Simulation summary

At the vdW-DF-C09 level, AuAg2Cl3 [Cmcm] shows a formation energy of -0.48 eV per atom.
According to BLYP, Cu4Mg2S3Se3 [P3m1] (remark: doubtful: it includes the strain energy of another functional's geometry) has a formation energy of -0.54 eV per atom.
According to DFT-LDA, GaAl3O6 [R32] (R32 order with 38% unlike pairs) (remark: doubtful: it includes the strain energy of another functional's geometry) has a formation energy of -3.08 eV per atom.
According to DFT-LDA, Hg2TeS [R-3m] (remark: doubtful: it includes the strain energy of another functional's geometry) has a formation energy of -0.21 eV per atom.
According to MACE-MPA-0 (machine-learned potential), PbTiSr2O6 [Fm-3m] has a formation energy of -2.52 eV per atom.
According to DFT (PBE), AsNbSe4 [Cmmm] has a formation energy of -0.25 eV per atom.
At the PET-OMat-S (machine-learned potential) level, Zr3Ag4Ge2 [P-62m] shows a formation energy of -0.33 eV per atom.
At the DFT (PBE) level, Zr2CSi [R-3m] shows a formation energy of -0.77 eV per atom.
According to PBE+D3(BJ), W2Mo2S7Se [Pm] has a formation energy of -0.93 eV per atom.
According to DFT-LDA, Sn2Pd3Ag3 [Pm] has a formation energy of -0.29 eV per atom.
At the PW91 level, CuTa3O8 [Pmmn] (remark: doubtful: it includes the strain energy of another functional's geometry) shows a formation energy of -2.46 eV per atom.
At the DFT (r2SCAN) level, CsBMo2O8 [P-3m1] (remark: doubtful: it includes the strain energy of another functional's geometry) shows a formation energy of -1.98 eV per atom.
At the PET-OMat-S (machine-learned potential) level, AlNiRuTi [P4mm] shows a formation energy of -0.66 eV per atom.
At the DFT (PBEsol) level, CsGeI2Br [P4/mmm] shows a formation energy of -1.08 eV per atom.
At the PW91 level, Ni3PtGe4 [Pm] (remark: doubtful: it includes the strain energy of another functional's geometry) shows a formation energy of -0.29 eV per atom.
According to DFT (PBEsol), NiPtGeSi [Pm] has a formation energy of -0.55 eV per atom.
According to DFT (r2SCAN), Zr5Hf3N8 [P3m1] has a formation energy of -1.96 eV per atom.
At the PBE+D3 level, AlBNP [R3m] shows a formation energy of -0.79 eV per atom.
At the DFT (r2SCAN) level, Cd2HgZnSe4 [Cm] (remark: doubtful: it includes the strain energy of another functional's geometry) shows a formation energy of -0.57 eV per atom.
According to DFT (PBE), Pt6TeSe5 [R32] has a formation energy of -0.09 eV per atom.
At the LAK level, Pd2Ir2GeSi3 [Pm] (remark: doubtful: it includes the strain energy of another functional's geometry) shows a formation energy of -0.47 eV per atom.
According to DFT (r2SCAN), Ga2ScYO6 [P-3m1] has a formation energy of -2.99 eV per atom.
At the DFT (PBE) level, Mn3Zr2Si4 [Cmce] shows a formation energy of -0.58 eV per atom.
According to SevenNet-0 (machine-learned potential), K5NCl2 [P4/mmm] has a formation energy of -0.76 eV per atom.